Computed values

Task: estimate the r2SCAN result for Al1 Ni1 Rh1 Sc1 (F-43m, No. 216).
Answer: average QTAIM charge of Sc 1.55 e, average QTAIM charge of Ni -0.98 e, average QTAIM charge of Rh -2.03 e and average QTAIM charge of Al 1.46 e